First-principles data

| Compound | Symmetry | Case | experimental value | Theory | net magnetic moment μ [μB/atom] |
|---|---|---|---|---|---|
| Fe₂PtNi(110) slab | Pmmm | 8.5 Å thick | - | WC | 1.66 |
| Fe₃Ni₂ | C2/m | - | Fe0.6Ni0.4 (alloy, Fm-3m): saturation moment per atom = 1.82 μB | DFT-LDA | 1.81 |
| Fe3CoPdNi | Amm2 | (010) surface, 5.3 Å film | - | r²SCAN+rVV10 | 1.98 |
| NiCuO₄ | Imma | - | - | r2SCAN meta-GGA | 0.17 |